First-principles data

Task: estimate the r²SCAN with spin–orbit coupling result for electrons in the conduction band of tetragonal Cu₂MoTe₄ (I4̄2m) (remark: The undoped crystal's own electrons and holes change the coefficient by 10 μV/K or more up to 10¹⁹ per cm³ at 600 K and up to 10²⁰ at 900 K, and the second set's often at heavier doping and lower temperature too. Those values, of which some even have their sign reversed, hang on the gap, and on giving electrons and holes the same relaxation time. r2SCAN usually makes a gap too narrow. HSE06 gives these bands a gap of 0.71 eV).
Answer: Seebeck coefficient (1e+18 cm⁻³ doping, 900 K) 134 uV/K, Seebeck coefficient (1e+19 cm⁻³ doping, 900 K) 61 uV/K, Seebeck coefficient (1e+20 cm⁻³ doping, 900 K) -295 uV/K and Seebeck coefficient (1e+21 cm⁻³ doping, 900 K) -190 uV/K

Q: What does r²SCAN with spin–orbit coupling give for hole-type charge carriers in perovskite yttrium orthoscandate?
A: The Seebeck coefficient (1e+18 cm⁻³ doping, 900 K) is 785 uV/K, the Seebeck coefficient (1e+19 cm⁻³ doping, 900 K) is 587 uV/K, the Seebeck coefficient (1e+20 cm⁻³ doping, 900 K) is 390 uV/K and the Seebeck coefficient (1e+21 cm⁻³ doping, 900 K) is 208 uV/K.